Formula	System	Theory	Remark	O-H bond length, charge state +2 [Å]	ω_e of the O-H stretch, charge state +2 [cm⁻¹]	O-H stretching-mode wavenumber including anharmonicity, charge state +2 [cm⁻¹]	Harmonic O-D stretching-mode wavenumber in the +2 charge state [cm⁻¹]	Anharmonic O-D stretch wavenumber at charge state +2 [cm⁻¹]
Ga-site Ge with added H close to the a-SiO2/a-InGaZnO4 interface	2.5 Å from interface 1 on the amorphous InGaZnO4 side	DFT-r2SCAN	one site in one model; this method missed its lab check	1.009	2879	2384	2096	1848